crystal  space group  theory  result
LaMg2GaSn  I4mm  DFT-r2SCAN  quadrupole coupling size (Mg) 2.56 MHz; highest NQR line (Mg) 0.692 MHz; field gradient Vzz (Ga) 3.96 ×10²¹ V/m²; field gradient's asymmetry (Ga) 0.00; quadrupole coupling size (Ga) 16.4 MHz; highest NQR line (Ga) 8.20 MHz
Cu2Mn2Ca3As4  P-3m1, no. 164  DFT-r2SCAN  quadrupole coupling size (Cu) 49.0 MHz; highest NQR line (Cu) 24.5 MHz
NaPtIO6  P-31c  DFT-r2SCAN  quadrupole coupling size (I) 141 MHz; highest NQR line (I) 42.4 MHz; field gradient Vzz (O) -15.3 ×10²¹ V/m²; field gradient's asymmetry (O) 0.70; quadrupole coupling size (O) 9.47 MHz; highest NQR line (O) 2.63 MHz
SnGa6La2  P-3m1, no. 164  DFT-r2SCAN  quadrupole coupling size (Ga) 21.4 MHz; highest NQR line (Ga) 11.5 MHz; field gradient Vzz (Sn) -0.73 ×10²¹ V/m²; field gradient's asymmetry (Sn) 0.00
CuEuLaO4  I4mm, no. 107  r²SCAN+U  quadrupole coupling size (Cu) 30.5 MHz; highest NQR line (Cu) 15.2 MHz
FeCu3La2Sr2O10  Pbam, no. 55  r²SCAN+U  quadrupole coupling size (La) 61.8 MHz; highest NQR line (La) 12.9 MHz; field gradient Vzz (Fe) -2.93 ×10²¹ V/m²; field gradient's asymmetry (Fe) 0.75
FeB-type CuLa  -  DFT-r2SCAN  quadrupole coupling size (Cu) 34.0 MHz; highest NQR line (Cu) 17.1 MHz
CrN  I4/m, no. 87  DFT-r2SCAN  quadrupole coupling size (N) 0.499 MHz; highest NQR line (N) 0.469 MHz
ZnFe2Cr  Cmm2, no. 35  DFT-r2SCAN  quadrupole coupling size (Zn) 10.4 MHz; highest NQR line (Zn) 3.03 MHz
Cs2Mn(SeO4)2·6H2O  P21/c  r²SCAN+U  quadrupole coupling size (Mn) 19.2 MHz; highest NQR line (Mn) 5.47 MHz; field gradient Vzz (Se) -1.41 ×10²¹ V/m²; field gradient's asymmetry (Se) 0.82
InMnLaSe3  Pnma, no. 62  r²SCAN+rVV10  quadrupole coupling size (Mn) 29.4 MHz; highest NQR line (Mn) 8.31 MHz; field gradient Vzz (In) -3.56 ×10²¹ V/m²; field gradient's asymmetry (In) 0.11; quadrupole coupling size (In) 66.4 MHz; highest NQR line (In) 11.1 MHz
Al2MgTe4  P-42m, no. 111  r²SCAN+rVV10  quadrupole coupling size (Al) 0.894 MHz; highest NQR line (Al) 0.261 MHz; field gradient Vzz (Te) -28.6 ×10²¹ V/m²; field gradient's asymmetry (Te) 0.67
AuMg2Sr2  C2/c, no. 15  DFT-r2SCAN  quadrupole coupling size (Mg) 4.68 MHz; highest NQR line (Mg) 1.35 MHz
MgCa2Ba2  I4/mmm, no. 139  DFT-r2SCAN  quadrupole coupling size (Ca) 0.190 MHz; highest NQR line (Ca) 0.041 MHz; field gradient Vzz (Mg) 0.08 ×10²¹ V/m²; field gradient's asymmetry (Mg) 0.00; quadrupole coupling size (Mg) 0.379 MHz; highest NQR line (Mg) 0.114 MHz
Co2NbScSb2  Pmn21, no. 31  DFT-r2SCAN  quadrupole coupling size (Nb) 8.79 MHz; highest NQR line (Nb) 1.44 MHz
Na2MoO4  Fddd  DFT-r2SCAN  quadrupole coupling size (Mo) 2.92 MHz; highest NQR line (Mo) 0.819 MHz; field gradient Vzz (O) -1.41 ×10²¹ V/m²; field gradient's asymmetry (O) 0.88; quadrupole coupling size (O) 0.871 MHz; highest NQR line (O) 0.235 MHz
K2TeI4Cl2  C2/m, no. 12  r²SCAN+rVV10  quadrupole coupling size (Cl) 33.4 MHz; highest NQR line (Cl) 16.7 MHz
CuPd4Sr2Sb3  P-4m2, no. 115  DFT-r2SCAN  quadrupole coupling size (Cu) 15.4 MHz; highest NQR line (Cu) 7.70 MHz
LiSbS2  C2/c, no. 15  DFT-r2SCAN  quadrupole coupling size (Sb) 284 MHz; highest NQR line (Sb) 76.7 MHz; field gradient Vzz (S) 10.4 ×10²¹ V/m²; field gradient's asymmetry (S) 0.92; quadrupole coupling size (S) 17.5 MHz; highest NQR line (S) 9.93 MHz
NiPtB2O6  R-3, no. 148  r²SCAN+U  quadrupole coupling size (B) 2.67 MHz; highest NQR line (B) 1.34 MHz; field gradient Vzz (O) -11.5 ×10²¹ V/m²; field gradient's asymmetry (O) 0.84; quadrupole coupling size (O) 7.12 MHz; highest NQR line (O) 1.94 MHz
Na3K3GeI8  R-3m, no. 166  r²SCAN+rVV10  quadrupole coupling size (Na) 0.365 MHz; highest NQR line (Na) 0.189 MHz; field gradient Vzz (Ge) 0.181 ×10²¹ V/m²; field gradient's asymmetry (Ge) 0.00; quadrupole coupling size (Ge) 0.857 MHz; highest NQR line (Ge) 0.143 MHz
MgCe3K3Se8  R-3m, no. 166  r²SCAN+rVV10  quadrupole coupling size (Mg) 0.418 MHz; highest NQR line (Mg) 0.125 MHz
Bi2GaZr3Hf3  P-62m, no. 189  DFT-r2SCAN  quadrupole coupling size (Zr) 4.09 MHz; highest NQR line (Zr) 1.20 MHz; field gradient Vzz (Ga) -7.49 ×10²¹ V/m²; field gradient's asymmetry (Ga) 0.00; quadrupole coupling size (Ga) 31.0 MHz; highest NQR line (Ga) 15.5 MHz
Ti2Mn2C3  C2/m  DFT-r2SCAN  quadrupole coupling size (Mn) 33.4 MHz; highest NQR line (Mn) 10.0 MHz